First-principles data

We ran transition-state theory on r2SCAN+rVV10 on the reaction O-H* + Si(OMe)4 + MeNH2 → O-Si(OMe)3* + MeOH + MeNH2 (first ligand exchange) on OH-terminated α-cristobalite SiO2(101) with 4.9 OH nm⁻² as single silanols (1.63 nm² cell) (remark: this method missed its lab check on barriers; the products lie above the transition state) and found that its log10 of the first-order rate constant in s⁻¹ for barrier crossing from the adsorbed state at 100 °C is 6.7, its log10 of the first-order rate constant in s⁻¹ for barrier crossing from the adsorbed state at 200 °C is 7.7, its log10 of the first-order rate constant in s⁻¹ for barrier crossing from the adsorbed state at 300 °C is 8.4 and its log10 of the first-order rate constant in s⁻¹ for barrier crossing from the adsorbed state at 400 °C is 8.9.
We ran HSE06 ΔSCF on r2SCAN+rVV10 geometries on a Cl atom (bonded to Hf, and to Hf of the surface) of intact adsorbed HfCl4 on hydroxylated m-HfO2(001) slab with 7.6 bridge-bonded OH per nm² of surface (coverage 0.95 per nm²) (remark: its lab check passed, but had no case like this; partly dissociated, with a bond stretched by over 18%) and found that its Cl 2p3/2 BE (vs. E_vac of the adsorbate-free surface, one-point calibration to experiment) is 203.34 eV.